With DFT-r2SCAN, we obtain for an In atom (bonded to 6 O; 2.12 Å from the defect) at an O vacancy (charge +2; the missing O was bonded to 2 In, 1 Ga and 1 Zn; nearest metals Ga at 2.0 Å, In at 2.1 Å, Zn at 2.2 Å, In at 2.2 Å and In at 3.4 Å) in amorphous In-Ga-Zn-O (In:Ga:Zn = 3:2:1) (remark: such values missed their lab check, which had only other elements; a learned potential made the glass) a ¹¹⁵In quadrupolar coupling constant C_Q of -186 MHz and a quadrupole asymmetry parameter η of 0.84.
Calculations on an In atom (bonded to 6 O; to 5 O without the defect; 2.61 Å from the defect) at interstitial H (charge +1; as a hydroxyl; nearest metals In at 2.6 Å, In at 2.7 Å, In at 3.0 Å, In at 3.1 Å and In at 3.1 Å) in amorphous ternary oxide containing indium and zinc in a mole ratio of 2 to 1 with LAK on r2SCAN geometries (remark: such values missed their lab check, which had only other elements; a learned potential made the glass; includes a lasting rearrangement of the glass) yield a ¹¹⁵In quadrupolar coupling constant C_Q of 256 MHz.